Computed values

[r2SCAN+rVV10] OH-covered monoclinic HfO₂(1̄11) (2.3 terminal OH nm⁻², 2.3 bridging OH nm⁻²), band of the O-H stretch of OH bonded to Hf (one mode per cell) at the reacting site before the step O-H* + InMe3 → O-InMe2* + CH4, 1.3 nm² cell: mean length of the bonds involved in the stretch = 0.961 angstrom, Cartesian interatomic force constant along the bond = 49.7 eV/Å²
[rev-vdW-DF2] β-Si₃N₄(0001) functionalized with NH₂ at 6.0/nm² and NH at 6.0/nm², band of the symmetric C-H stretch of CH3 bonded to O (2 modes per cell) at the reacting site after the step N-H* + Si(nPr)(OMe)3 → N-Si(nPr)(OMe)2* + MeOH, 1.5 nm² cell (remark: the product may have lower forms): mean length of the bonds involved in the stretch = 1.105 angstrom
[rev-vdW-DF2] amorphous InGaZnO₄ slab bearing 6.9 OH per square nanometer of surface, band of the O-H stretch of OH bonded to Ga (one mode per cell) at the reacting site before the step O-H* + O-AlMe2* → (O)2AlMe* + CH4 (earlier: AlMe3 monomer binds at O-H and loses Me as CH4), 1.2 nm² cell (remark: one small patch, and a learned potential made the glass): mean length of the bonds involved in the stretch = 0.973 angstrom
[GGA-PBEsol] bare Ru(0001), band of the symmetric Ru-C stretch of CH2 bonded to C and three Ru (mixed with the skeletal bend at Ru bonded to C and 9 Ru; one mode per cell) at the reacting site before the step ZnEt* → Zn* + Et* (earlier: ZnEt2 dissociates at its bond to Et), 1.0 nm² cell: mean length of the bonds involved in the stretch = 2.170 angstrom
[GGA-PBEsol] α-cristobalite SiO2(101) with 4.9 single silanols per nm², band of the antisymmetric C-H stretch of CH2 bonded to two C (one mode per cell) at the reacting site before the step O-Ru(EtCp)* + N2H4 → O-Ru(NHNH2)* + EtCpH (earlier: Ru(EtCp)(dmpd) binds at O-H and loses dmpd as Hdmpd; dmpd = 2,4-dimethylpentadienyl), 1.6 nm² cell (remark: another conformer than in r2SCAN+rVV10): mean length of the bonds involved in the stretch = 1.107 angstrom
[GGA-PBEsol] hydroxylated (0001) surface of α-Al₂O₃ at a bridging OH coverage of 15.3 nm⁻², band of the O-H stretch of weakly hydrogen-bonded OH bonded to two Al (2 modes per cell) at the reacting site after the step O-H* + HfCl4 → O-HfCl3* + HCl, 1.4 nm² cell (remark: the product may have lower forms): mean length of the bonds involved in the stretch = 0.978 angstrom
[rev-vdW-DF2] Si(110) covered with hydrogen except at the reacting site, band of the symmetric B-H stretch of BH2 bonded to Ge (one mode per cell) at the reacting site after the step BH3(g) → BH2* + H* (at two bonded surface atoms (bare Ge and bare Ge)), 1.3 nm² cell (remark: the product may have lower forms): mean length of the bonds involved in the stretch = 1.199 angstrom
[rev-vdW-DF2] bare Cu(110), band of the antisymmetric C-H stretch of CH3 bonded to Si (6 modes per cell) at the reacting site after the step SiMe3(NMe2) → SiMe3* + NMe2*, 1.1 nm² cell (remark: the product may have lower forms): mean length of the bonds involved in the stretch = 1.103 angstrom
[GGA-PBEsol] bare Ir(111), band of the symmetric Ir-N stretch of N bonded to two C and two Ir (mixed with the torsion of CH3 bonded to N; motion of the slab's own bonds; one mode per cell) at the reacting site after the step SiMe3* → SiMe2* + Me* (earlier: SiMe3(NMe2) dissociates at its bond to NMe2), 1.0 nm² cell (remark: the product may have lower forms): mean length of the bonds involved in the stretch = 2.119 angstrom
[HSE06-D3(BJ)] clean AlN(101̄0), band of the antisymmetric N-C stretch of CH3 bonded to N (mixed with the rock of CH3 bonded to N; the 2nd highest in wavenumber of 3 such; one mode per cell) at the reacting site after the step Hf(NMe2)4 → Hf(NMe2)3* + NMe2*, 0.9 nm² cell (remark: the product may have lower forms): mean length of the bonds involved in the stretch = 1.458 angstrom
[rev-vdW-DF2] bare Mo(110), band of the antisymmetric C-H stretch of CH3 bonded to Pt (2 modes per cell) at the reacting site after the step Pt(MeCp)Me3 → Pt(MeCp)Me2* + Me*, 1.1 nm² cell (remark: other bonds also changed, which the equation doesn't show; the product may have lower forms): mean length of the bonds involved in the stretch = 1.102 angstrom
[GGA-PBEsol] pristine Al(111) slab, band of the C-C stretch of CH bonded to two C (mixed with the bend of CH bonded to two C; the 3rd highest in wavenumber of 4 such; one mode per cell) at the reacting site after the step RuCp2 → Ru(C5H5)* + C5H5*, 1.1 nm² cell (remark: the product may have lower forms): mean length of the bonds involved in the stretch = 1.420 angstrom
[GGA-PBEsol] clean InP(110), band of the symmetric Hf-Cl stretch of Cl bonded to Hf and In (mixed with the Hf-P stretch of P bonded to Hf and three In; one mode per cell) at the reacting site after the step HfCl4 → HfCl3* + Cl*, 1.5 nm² cell (remark: the product may have lower forms): mean length of the bonds involved in the stretch = 2.331 angstrom
[GGA-PBEsol] pristine Co(0001) slab, band of the C-N stretch of NH bonded to C and two Co (one mode per cell) at the reacting site after the step aniline → NHPh* + H* (aniline dissociates at a bond to H), 0.8 nm² cell (remark: the product may have lower forms): mean length of the bonds involved in the stretch = 1.397 angstrom